Calculated properties

[r²SCAN+rVV10] t-ZrO2 (101) slab in vacuum (P42/nmc, 6 cation layers), indexed with a = 3.6 Å, b = 3.6 Å, c = 5.2 Å, (1×2) surface cell, unpassivated (remark: not checked against measurements): mean bond length in cation plane 1 from each surface, averaged over both sides = 2.135 Å, mean bond length in cation plane 2 from each surface, averaged over both sides = 2.157 Å, mean bond length in cation plane 3 from each surface, averaged over both sides = 2.158 Å
[r²SCAN+rVV10] vacuum-separated Hf0.5Zr0.5O2 (010) slab containing 5 cation planes and constructed from the nonpolar orthorhombic structure (space group Pbcn), 4.9 x 5.7 x 5.2 Å reference cell for hkl, interleaved Hf and Zr planes, uncovered surfaces (remark: not checked against measurements): mean metal–ligand bond distance ⟨d⟩ in metal layer 1 numbered from the termination with the higher vacuum level = 2.042 Å, mean metal–ligand bond distance ⟨d⟩ in metal layer 2 numbered from the termination with the higher vacuum level = 2.088 Å, mean metal–ligand bond distance ⟨d⟩ in metal layer 3 numbered from the termination with the higher vacuum level = 2.089 Å, mean metal–ligand bond distance ⟨d⟩ in metal layer 4 numbered from the termination with the higher vacuum level = 2.088 Å, mean metal–ligand bond distance ⟨d⟩ in metal layer 5 numbered from the termination with the higher vacuum level = 2.044 Å
[r²SCAN+rVV10] a free-standing (100) film of 4 cation layers cut from polar orthorhombic (Pca21) HfO2, polar axis c, with 2 × (O replaced by 2 F) on each face per 25 Å² cell (remark: not checked against measurements): mean bond length in cation plane 1 from each surface, averaged over both sides = 2.080 Å, mean bond length in cation plane 2 from each surface, averaged over both sides = 2.134 Å